Computed values

interfacial Ni at coincident Cu(111)/w-AlN(000-1) (N-terminated), one solute atom per 0.72 nm², with AlN strained -2.2% and -2.2% to fit a 13:9 surface-cell match at 13.9° rotation / r2SCAN (remark: not checked against measurements; an idealized interface, with no sites tried inside the AlN; the cell's two interfaces act on each other across the thin layer; the conductor would break within itself first; the fracture surfaces are metastable) / solute segregation energy to the free Cu fracture surface relative to a substitutional site in bulk Cu (negative if bound) -0.02 eV
Ga impurity in the Σ5 (001) twist GB of fcc Cu, area per solute atom of 0.64 nm² / r2SCAN (remark: not checked against measurements) / E_seg^FS (substitutional site in bulk Cu → most stable site on either fracture surface, negative = bound) -0.42 eV
Mn at the coincidence interface of Cu(111) with two sheets of 2H-MoS2, one solute atom per 1.04 nm², with MoS2 strained -0.2% and -0.2% to fit a 19:12 surface-cell match at 6.6° rotation / r2SCAN+rVV10 (remark: not checked against measurements; an idealized interface, with no sites tried inside the MoS2; includes a transfer of charge that parted faces wouldn't have) / fracture-surface segregation energy of a solute from a substitutional site in bulk Cu to the MoS2 fracture surface, negative if bound 2.28 eV
Ru at the Cu(111)/W(110) coincidence interface, A = 1.11 nm² per solute, coincidence lattice of 10:8 surface meshes, azimuthal rotation 5.3°, W strained by -0.3% and -2.3% / r2SCAN (remark: not checked against measurements; an idealized interface, with no sites tried inside the W; the conductor would break within itself first) / solute segregation energy to the free Cu fracture surface relative to a substitutional site in bulk Cu (negative if bound) 0.13 eV
Ar at the coincidence interface of Cu(111) with Ta-terminated trigonal Ta2N(0001), one solute atom per 0.72 nm², matched at 13:9 surface cells, rotated by 13.9°, Ta2N strained by -1.2% and -1.2% / r2SCAN (remark: not checked against measurements; an idealized interface, with no sites tried inside the Ta2N; the conductor would break within itself first) / fracture-surface segregation energy of a solute from a substitutional site in bulk Cu to the Ta2N fracture surface, negative if bound -6.03 eV